{"formula": "strontium gallium oxide Sr5Ga6O14", "sg": "No. 14", "xc": "r2SCAN meta-GGA", "formation energy relative to the convex hull [meV/atom]": 4, "E_coh [eV atom⁻¹]": 5.19, "density ρ [g cm⁻³]": 4.93}
{"formula": "HTT CuLa2O4", "measured": "CuLa2O4 (Cmce): density = 7.03 g/cm³ (single crystal, annealed in N2)", "xc": "r2SCAN meta-GGA", "formation energy relative to the convex hull [meV/atom]": 29, "E_coh [eV atom⁻¹]": 6.15, "density ρ [g cm⁻³]": 7.13}